Computed values

Q: What does rVV10 give for PtAsO2F6 (space group Cmmm, orthorhombic)?
A: The minimum optical phonon frequency ω_min at the Γ point (imaginary modes negative) is -114.5 1/cm.

Q: What does PBEsol give for zirconium molybdate (space group Pmn2_1, orthorhombic) (+1.6% equibiaxial strain in (001))?
A: The minimum optical phonon frequency ω_min at the Γ point (imaginary modes negative) is 35.97 1/cm, the orientationally averaged electronic relative permittivity ε_r,∞ is 3.691 and the n_avg (long-wavelength limit, mean over directions) is 1.921.

Q: What does PBEsol give for AlInAu2Pt2Ti2 (space group P-4m2, tetragonal)?
A: The minimum optical phonon frequency ω_min at the Γ point (imaginary modes negative) is 35.28 1/cm.

Q: What does r2SCAN give for Sn4Si3C (space group P3m1, trigonal)?
A: The minimum optical phonon frequency ω_min at the Γ point (imaginary modes negative) is 47.01 1/cm.

Q: What does LDA give for Li2CuAsS4 (space group I-42m)?
A: The minimum optical phonon frequency ω_min at the Γ point (imaginary modes negative) is 84.17 1/cm.

Task: estimate the PBEsol result for GaInO3 II.
Answer: minimum optical phonon frequency ω_min at the Γ point (imaginary modes negative) 82.82 1/cm

Task: estimate the r2SCAN result for AlN (space group R3m) (+0.8% uniaxial strain along [0001]).
Answer: minimum optical phonon frequency ω_min at the Γ point (imaginary modes negative) 144.0 1/cm, average lattice thermal conductivity at room temperature 221.0 W/m·K, lattice thermal conductivity perpendicular to the c axis at room temperature 245.7 W/m·K and κ_l,avg (300 K, no isotope scattering) 221.3 W/m·K
In experiments on unstrained AlN (phase not stated), the thermal conductivity is 180 W/(m K) (ceramic, sintered with 8% Y2O3, yttrium aluminate second phase). In experiments on unstrained AlN (wurtzite, P63mc), the thermal conductivity is 2.5 W/(cm K) (single crystal, 300 K).

Task: estimate the PBEsol result for ZnMgS2 (space group R3m, rhombohedral) (with the lattice vectors of MgZnSe2).
Answer: minimum optical phonon frequency ω_min at the Γ point (imaginary modes negative) 84.68 1/cm